Simulation summary

surface reaction cyclo[C(CHCH)CCHCHCH](ads) → cyclo[C(CCH)CCHCHCH](ads) + H(ads) on Ir(211) by r2SCAN+rVV10//rev-vdW-DF2 (remark: the same calculation in rev-vdW-DF2 missed its lab check) -> barrier height from the adsorbed reactant to the transition state 0.59 eV
reaction Ru(C2H5)Cp(CO)2* → RuCp(CO)2* + C2H5* on Ru(0001) precovered with 10.1 O per nm², slab cell with a surface area of 1.59 nm² by RPBE//rev-vdW-DF2 (remark: the reactant is unbound in this method, so this means little; the top lies below the separated reactants or products) -> barrier height from the adsorbed reactant to the transition state -0.30 eV
reaction Rh(acac)3* → Rh(CH3C(O)CHC(CH2)O)(acac)2* + H* on Rh(111) precovered with 5.7 CO per nm², 1.57 nm² cell, acac: acetylacetonate by optB88-vdW//rev-vdW-DF2 (remark: the same calculation in rev-vdW-DF2 missed its lab check on clean surfaces' barriers) -> barrier height from the adsorbed reactant to the transition state 0.46 eV, ΔETS relative to the clean surface (gas-phase reference for both) -0.22 eV
the reaction HCOO* → HCO* + O* on Mo(321) by RPBE//rev-vdW-DF2 -> barrier height from the adsorbed reactant to the transition state 0.86 eV
Mo(PF3)6(a) → Mo(PF3)5(a) + PF3(a) at the Si-terminated MoSi2(112) surface, tetragonal polymorph by r2SCAN+rVV10//rev-vdW-DF2 (remark: the same calculation in rev-vdW-DF2 missed its lab check) -> barrier height from the adsorbed reactant to the transition state 1.48 eV, TS energy vs. gas-phase reactant 0.84 eV
*HN(CH3)2 → *N(CH3)2 + *H over W(110) by RPBE//rev-vdW-DF2 -> barrier height from the adsorbed reactant to the transition state 0.89 eV, TS energy vs. gas-phase reactant 0.32 eV
decomposition of chemisorbed or physisorbed SiHCl2 to surface-bound SiHCl and Cl on Ni/Si-terminated NiSi(111) by RPBE//rev-vdW-DF2 -> barrier height from the adsorbed reactant to the transition state 0.44 eV
dissociation step *CH3N(CH3)CCH → *N(CH3)2 + *CHC on the (110) facet of NiAl terminated by both Al and Ni by rev-vdW-DF2 (remark: this method missed its lab check) -> barrier height from the adsorbed reactant to the transition state 0.75 eV, TS energy vs. gas-phase reactant -1.69 eV
N2* → 2 N* on Al/Ir-terminated IrAl(110) by rev-vdW-DF2 (remark: this method missed its lab check; a much lower path may exist) -> barrier height from the adsorbed reactant to the transition state 2.89 eV, TS energy vs. gas-phase reactant 2.30 eV
the reaction RuCl* → Ru* + Cl* on Al-terminated RuAl(100) precovered with 5.6 CH3 per nm², 1.07 nm² cell by RPBE//rev-vdW-DF2 -> barrier height from the adsorbed reactant to the transition state 0.05 eV, reverse activation barrier from the separately adsorbed products 0.31 eV, ΔETS relative to the clean surface (gas-phase reference for both) 0.47 eV
the reaction COOH* → CO2* + H* on Al/Co-terminated CoAl(110) by r2SCAN+rVV10//rev-vdW-DF2 (remark: the same calculation in rev-vdW-DF2 missed its lab check; the slab's lower magnetic state isn't used) -> barrier height from the adsorbed reactant to the transition state 1.36 eV
reaction cyclo[CH2CH2CHCHCH]* → CpH* + H* on Sc/Si-terminated ScSi(010) (axes c < a < b) by RPBE//rev-vdW-DF2 (remark: the barrier may be too low, as DFT didn't follow the whole path) -> barrier height from the adsorbed reactant to the transition state 0.97 eV